{"formula": "Rb3HfF7", "sg": "P4/mbm", "case": "species: RbF, start: crystal", "xc": "DFT-r2SCAN", "remark": "the crystal is unstable", "mean energy to give off all its RbF as a solid [eV per formula unit of RbF]": 0.41}